Simulation summary

* TaN/o-Hf0.5Zr0.5O2/TaN stack in short circuit ((001)-oriented Pca2_1 film, Ta-terminated (111) electrodes), 8 cation planes thick, ordered alloy, rock-salt TaN strained to fit the film, abrupt single-domain model, polarization counted from cubic fluorite, with 1 O added for each outermost cation at its top interface, polarized toward the top interface, at the interface that the polarization points toward: r²SCAN+rVV10 (remark: not checked against measurements; an electrode reconstructed; the film reconstructed here) Hf(film)–Ta(electrode) contacts per unit interface area 11.4 per nm², minimum distance between Hf in the film and Ta in the electrode 2.97 angstrom, average Hf(film)–Ta(electrode) contact distance 3.37 angstrom